Simulation summary

ωB97X-D3(BJ) predicts that gaseous CHF2CH2⁻ (singlet, in loosely held pieces, anion of: 2,2-difluoroethyl radical) has a C-C internuclear distance of 1.326 angstrom, a minimum C-H distance of 1.083 angstrom and a minimum C-F distance of 1.374 angstrom. HSE06 predicts that interstitial-type O defect near the boundary of non-crystalline Al<sub>2</sub>O<sub>3</sub> on non-crystalline InGaZn<sub>4</sub>O<sub>7</sub> (2.5 Å from interface 2 in a-InGaZn<sub>4</sub>O<sub>7</sub>, bonded to 3 In for q = 0 and to 3 In for q = -2) (remark: one site in one model; a metastable level; the glass itself may hold the carrier; includes a wider rearrangement of the stack; not converged with the cell's size; this method missed its lab check) has an ε(-1/-2) − E<sub>VBM</sub>, a-InGaZn<sub>4</sub>O<sub>7</sub> of 1.52 eV, a (-1/-2) charge transition level below the CBM of amorphous InGaZn<sub>4</sub>O<sub>7</sub> of 0.95 eV, an ε(-1/-2) − E<sub>VBM</sub>, a-Al<sub>2</sub>O<sub>3</sub> of 1.69 eV and a (-1/-2) charge transition level below the CBM of amorphous Al<sub>2</sub>O<sub>3</sub> of 3.75 eV. LAK on r²SCAN geometries predicts that an O atom (bonded to 3 Ga; 3.15 Å from the defect) at an O vacancy (charge 0; the missing O was bonded to 3 Ga; nearest metals Ga at 1.7 Å, Ga at 1.9 Å, Ga at 3.1 Å, Ga at 3.2 Å and Ga at 3.7 Å) in a-Ga<sub>2</sub>O<sub>3</sub> (remark: such values missed their lab check; a learned potential made the glass; includes a lasting rearrangement of the glass) has a nuclear quadrupole coupling constant C_Q of ¹⁷O of 6.10 MHz. harmonic transition-state theory on r²SCAN+rVV10//rev-vdW-DF2 gives the reaction SiHF2* → SiF2* + H* on Rh(111) (remark: the same calculation in rev-vdW-DF2 missed its lab check on barriers; the saddle is mainly another motion than the bond's breaking; the slab's lower magnetic state isn't used) a log10 k<sub>fwd</sub> (s⁻¹) at 200 °C of 11.9, a log10 k<sub>fwd</sub> (s⁻¹) at 300 °C of 12.0, a log10 k<sub>fwd</sub> (s⁻¹) at 400 °C of 12.0 and a log10 of the backward rate constant in site⁻¹ s⁻¹ at 300 °C and unit coverages of 2.0.